Computed values

| Compound | Case | Functional | Remark | Standard Gibbs energy change at 25 °C [kJ/mol] |
|---|---|---|---|---|
| aqueous conversion of [Cu(H2PO4)(H2O)5]⁺ (octahedral, doublet, ligand bound by 1 phosphoryl O, protonated at phosphoryl O ×2) to [Cu(H2PO4)(H2O)3]⁺ (square planar, doublet, ligand bound by 1 phosphoryl O, protonated at phosphoryl O ×2) | balanced by liquid water; ligand, in any protonation state: phosphate | LC-ωPBE-D3(BJ)/SMD//B3LYP-D4 with no outer waters | not checked against measurements | 1.0 |